First-principles data

## Y2Zn2Al [P4/mbm]
WC results
remark: doubtful: it includes the strain energy of another functional's geometry
ΔHf: -0.39 eV per atom

## Co2 O7 P2 [P2₁/c], (010) slab, 9.7 Å thick
r2SCAN+rVV10 results
remark: not the ground state
E_surf: 0.84 J m⁻²

## ordered GaAs₀.₈Sb₀.₂ [I-4], substitutional zinc impurity at the gallium site (ZnGa) (next to 4 As), 1 out of 20
PET-MAD-S 1.6 (machine-learned potential) results
substitution energy E_sub: 0.27 eV

## Al1 Au3 Pd1 [C2/m], (110) slab, 11.4 Å thick
HISS results
calculated bandgap energy: 0.00 eV